First-principles data

[HSE06 on r2SCAN+rVV10 geometries] rutile-type TiO2 with 2 substitutional Bi on the Ti sublattice and 1 vacancy on the O sublattice per 12-formula-unit cell, most stable configuration found, stress-free, Pm symmetry (remark: not checked against measurements; the rutile cell is partly reconstructed; the rutile cell can't hold a distortion that may lower it; its symmetry isn't settled): calculated band gap Eg = 3.48 eV
[HSE06 on r2SCAN+rVV10 geometries] antipolar orthorhombic (Pbca) HfO2 with Y on 6.25% of the cation sites and compensating vacancies on 1.56% of the O sites, stress-free, one quasi-random Hf30Y2O63 cell (remark: not checked against measurements): calculated band gap Eg (counting any defect levels) = 5.49 eV
[HSE06 on r2SCAN+rVV10 geometries] polar orthorhombic (Pca21) ZrO2 with Ce on 12.5% of the cation sites, with the dopants clustered on neighbouring sites, stress-free, Zr28Ce4O64 cell, uniform polarization reversal with oxygen crossing the cation planes, through Pbcm: calculated band gap Eg (at the transition state) = 3.88 eV
[DFT-PBEsol] nonpolar orthorhombic Pbcn polymorph of Hf0.5Zr0.5O2 at cation fractions of 6.25% Lu and 6.25% Ta, fully relaxed, single Hf14Zr14Lu2Ta2O64 SQS (remark: not checked against measurements): calculated band gap Eg (counting any defect levels) = 4.13 eV
[DFT-HSE06] wurtzite ZnO doped with 8.33% Be on the cation sites, fully relaxed, single Zn44Be4O48 SQS (remark: this method missed its lab check): calculated band gap Eg (counting any defect levels) = 2.78 eV
[r2SCAN+rVV10] Mg-doped monoclinic Hf0.5Zr0.5O2 (P21/c) with Mg on 9.38% of cation sites and charge-compensating vacancies on 4.69% of O sites, fully relaxed, single Zr15Hf14Mg3O61 SQS (remark: not checked against measurements): calculated band gap Eg (counting any defect levels) = 4.14 eV
[DFT (LDA)] Ba-doped monoclinic Hf0.5Zr0.5O2 (P21/c) with Ba on 3.12% of cation sites and charge-compensating vacancies on 1.56% of O sites, Zr16Hf15BaO63 SQS supercell, one configuration, matched to the polar phase's (001) plane at +1% biaxial strain, own lowest-energy orientation (remark: not checked against measurements): calculated band gap Eg (counting any defect levels) = 3.72 eV
[r2SCAN+rVV10] the 180° domain wall on (110) in polar orthorhombic (Pca21) ZrO2, with the tetragonal pattern reversed and the polar layers in register (remark: not checked against measurements): calculated band gap Eg (of a single domain, on the supercell's k-mesh) = 4.44 eV, calculated band gap Eg (with the walls, on the supercell's k-mesh) = 4.42 eV, upward shift of the valence band top from its single-domain position = -0.02 eV, conduction band edge relative to a single domain's = -0.04 eV